1. thermal ALD of Ru on Ru(0001) using RuOF4 and HCHO, doses: 10 Pa for 2 s then 100 Pa for 10 s, with 5 s purges: a mean-field microkinetic model on rev-vdW-DF2 (worse than guessing on published processes) (remark: this model missed its lab check; depends on steps whose barriers are unknown; by-products leave only because the model's crowding weakens their binding; self-limited growth) net Ru growth per cycle (400 °C) 0.77 atoms/nm²